First-principles data

CdSnS2 (space group P4/mmm, no. 123) by r2SCAN+rVV10 -> density of states within about 0.4 eV of the Fermi level 0.147 states/eV per atom, highest zone-centre vibration of the computed cell 247.9 cm⁻¹
HfV3S3Se5 (space group Pm, no. 6) by LDA -> density of states within about 0.4 eV of the Fermi level 0.708 states/eV per atom, spin polarisation near the Fermi level 28.06 %, largest spin moment on one atom 0.840 μB
LaRh2ZnIn2 (space group Cccm, no. 66) by r2SCAN (remark: doubtful) -> density of states within about 0.4 eV of the Fermi level 0.619 states/eV per atom
D019 Ti3In (space group P63/mmc) by HSE06 -> density of states within about 0.4 eV of the Fermi level 0.661 states/eV per atom
MoWReS5Te (space group Cm) by r2SCAN-L -> density of states within about 0.4 eV of the Fermi level 0.334 states/eV per atom
Rh6GaSn (space group Cmmm, no. 65) by r2SCAN -> density of states within about 0.4 eV of the Fermi level 0.965 states/eV per atom, highest zone-centre vibration of the computed cell 246.3 cm⁻¹, energy of mixing from Rh3Sn and Rh3Ga in the I4/mmm structure 14.36 meV/atom
W2Al2S5O3 (space group Imm2, no. 44) by vdW-DF3-opt2 (remark: doubtful) -> density of states within about 0.4 eV of the Fermi level 0.262 states/eV per atom
Nb5VIn2 (space group I4/mmm) by HISS -> density of states within about 0.4 eV of the Fermi level 0.411 states/eV per atom, highest zone-centre vibration of the computed cell 264.1 cm⁻¹, energy of mixing from Nb3In and V3In in the P4/mmm structure 10.84 meV/atom
ZrAuIn (space group P-6m2, no. 187) by WC (remark: doubtful: the cell's symmetry or starting geometry may have kept it from a lower structure) -> density of states within about 0.4 eV of the Fermi level 0.624 states/eV per atom
MnNi (space group P4/mmm, no. 123), using the MnCu cell parameters by r2SCAN -> density of states within about 0.4 eV of the Fermi level 0.769 states/eV per atom, highest zone-centre vibration of the computed cell 235.0 cm⁻¹, largest spin moment on one atom 3.890 μB
Ta3S2 (space group I4/mmm) by vdW-DF-cx -> density of states within about 0.4 eV of the Fermi level 0.528 states/eV per atom
ZrCoSi (space group P4/nmm, no. 129) by OFR2 -> density of states within about 0.4 eV of the Fermi level 0.701 states/eV per atom
Ni3Sb (space group I4/mmm) by HISS (remark: doubtful: it relaxed to a cell whose proportions differ from the given one's by over 8%) -> density of states within about 0.4 eV of the Fermi level 0.397 states/eV per atom
HfMoGe (space group Pnma, no. 62), [010] axis strained uniaxially by +0.5% by HISS -> density of states within about 0.4 eV of the Fermi level 0.288 states/eV per atom, energy relative to the unstrained cell 0.162 meV/atom, uniaxial stress, positive in tension 0.704 GPa
ZrS (space group Cmcm, no. 63) by r2SCAN+SOC -> density of states within about 0.4 eV of the Fermi level 0.389 states/eV per atom
Pd2Si (space group P4/nmm, no. 129) by HSE06 -> density of states within about 0.4 eV of the Fermi level 0.115 states/eV per atom
Ta2Nb2W4BC3 (space group Cm) by r2SCAN+D3(BJ)-ATM -> density of states within about 0.4 eV of the Fermi level 0.361 states/eV per atom, energy of mixing from TaNbW2C2 and TaNbW2B2 in the Pm structure -29.26 meV/atom
TaNb2C2 (space group C2/m, no. 12) by HSE06 -> density of states within about 0.4 eV of the Fermi level 0.304 states/eV per atom
CaLaGaSi (space group Amm2) by TASK -> density of states within about 0.4 eV of the Fermi level 0.328 states/eV per atom
TiMo3Si2C6 (space group P3m1, no. 156), [0001] axis strained uniaxially by -1.5% by HSE06 -> density of states within about 0.4 eV of the Fermi level 0.306 states/eV per atom, energy relative to the unstrained cell 2.936 meV/atom, uniaxial stress, positive in tension -5.291 GPa
BaNbB4 (space group Cmmm) by optB88-vdW -> density of states within about 0.4 eV of the Fermi level 0.263 states/eV per atom
Sn5Si7 (space group Cm) by r2SCAN -> density of states within about 0.4 eV of the Fermi level 0.090 states/eV per atom
In2CuGa3O6 (space group C2/m), +1.5% biaxial strain in the (001) plane by PBEsol -> density of states within about 0.4 eV of the Fermi level 0.212 states/eV per atom, energy relative to the unstrained cell 4.727 meV/atom, mean in-plane stress, positive in tension 4.070 GPa
TaNbPt2Pd8 (space group C2/m) by HSEsol+SOC -> density of states within about 0.4 eV of the Fermi level 0.426 states/eV per atom
CaGe2P2 (space group C2/m) by optB88-vdW -> density of states within about 0.4 eV of the Fermi level 0.096 states/eV per atom
GeSi11C2 (space group R3m, no. 160), [0001] axis strained uniaxially by -1.6% by GFN1-xTB (tight binding) -> density of states within about 0.4 eV of the Fermi level 0.117 states/eV per atom
PtTiNb2S8 (space group P3m1, no. 156), +2.4% biaxial strain parallel to (0001) by r2SCAN+D3(BJ) -> density of states within about 0.4 eV of the Fermi level 0.422 states/eV per atom, energy relative to the unstrained cell 13.29 meV/atom, mean in-plane stress, positive in tension 4.391 GPa
Ge5Se6 (space group C2/m, no. 12) by r2SCAN+rVV10 -> density of states within about 0.4 eV of the Fermi level 0.404 states/eV per atom
Sc4BiSb3S4 (space group I4mm) by r2SCAN+SOC -> density of states within about 0.4 eV of the Fermi level 0.421 states/eV per atom
PtAgBi2 (space group P-3m1, no. 164) by WC -> density of states within about 0.4 eV of the Fermi level 0.382 states/eV per atom
Mn2Fe4Al3Sn3 (space group Imm2, no. 44) by HSE06 -> density of states within about 0.4 eV of the Fermi level 0.360 states/eV per atom, spin polarisation near the Fermi level -30.12 %, largest spin moment on one atom 3.724 μB, energy of mixing from MnFe2Sn3 and MnFe2Al3 in the Cmmm structure 18.49 meV/atom
TaMnRu2 (space group P4/mmm) by r2SCAN -> density of states within about 0.4 eV of the Fermi level 0.487 states/eV per atom, spin polarisation near the Fermi level 64.74 %, largest spin moment on one atom 3.778 μB